First-principles data

crystal & system & theory & volume [Å³/atom] \\
\hline
B20 RuGe & -0.75% uniaxial strain along [001] & LDA & 13.9 \\